Simulation summary

| Compound | Space group | Case | Theory | Thin-film refractive index (n) at λ = 290 nm | k (film, λ = 290 nm) |
|---|---|---|---|---|---|
| CrTiTaO6 | P42nm | gap: HSE06, wavelength: 290, period: 80, width: 24, height: 119 | r2SCAN+U with the gap of HSE06, with independent particles | 2.85 | 0.38 |